formula; case; functional; remark; result
4H-SiC; interstitial H complexed with a vanadium atom occupying a Si lattice site, polytype 4H, defect charge +2, Si position with 4-fold C coordination at 1.88-1.89 Å; r²SCAN; such values missed their lab check; "initial-state contribution to the C 1s XPS binding-energy shift from the pristine crystal, averaged over 3 atoms 2.0 Å from the defect centre 1.33 eV; initial-state C 1s BE shift vs. pristine bulk (one atom, 2.1 Å from defect center) 0.88 eV; initial-state C 1s BE shift vs. pristine bulk (one atom, 3.0 Å from defect center) 2.40 eV; initial-state contribution to the C 1s XPS binding-energy shift from the pristine crystal, averaged over 3 atoms 3.6 Å from the defect centre 0.65 eV"
ligand redistribution RhCl(PF3)2(g) + SiH2I2(g) → RhI(PF3)2(g) + SiH2ClI(g); -; transition-state theory with Eckart tunneling on ωB97M-V//ωB97X-D3(BJ); "not checked against measurements; overstated, as the saddle lies below the reactants"; "base-10 logarithm of the high-pressure-limit probability of reaction per collision at 100 °C 0.0; base-10 logarithm of the high-pressure-limit probability of reaction per collision at 200 °C -0.7; base-10 logarithm of the high-pressure-limit probability of reaction per collision at 300 °C -1.7; base-10 logarithm of the high-pressure-limit probability of reaction per collision at 400 °C -2.4"